Calculated properties

one scandium atom on an unsupported 1H-phase MoTe2 monolayer with one tellurium vacancy on the upper side, where it lands from below
functional: r²SCAN+rVV10
net Bader charge of Sc: 1.22 e
atomic moment of scandium by Hirshfeld analysis: 1.02 Bohr magnetons
N↑ − N↓: 1 Bohr magnetons
nearest-neighbor Sc–Te distance: 2.76 Å

WN [Pm-3m], Sc migration by the interstitial mechanism
functional: DFT (r2SCAN)
remark: a structure wasn't relaxed in its final electronic state
Bader charge on Sc at the saddle point: 1.69 e
local magnetic moment on Sc in the transition state: 0 Bohr magnetons
V_rel (saddle point): 17.8 Å^3
d_min(Sc-N) at the TS: 1.88 Å

cubic NiSi2 (nickel disilicide) [Fm-3m, no. 225], vacancy-mediated Sc diffusion, starting from Sc on Ni's site and a vacancy of Ni, whose lowest pair has Sc moved to Si's site
functional: DFT (r2SCAN)
Q_Bader(Sc), lowest-energy state: 1.49 e
magnetic moment of Sc in the lowest-energy state: 0 Bohr magnetons
relaxation volume Ω_rel of the lowest-energy state: 10.0 Å^3
minimum Sc-Si distance in the ground state: 2.57 Å
minimum Sc-Ni distance in the ground state: 2.74 Å